Computed values

With r2SCAN with HSE06 band edges, we obtain for a Si-on-N substitution (Si_N) in Be2 N3 P1 (Cmc21) (Wyckoff position 4a (0, 0.35, 0.86)) (remark: further charges may be stable) a transition level (1+/3+) above E_v of 2.20 eV and a transition level (1+/3+) below E_c of 4.13 eV.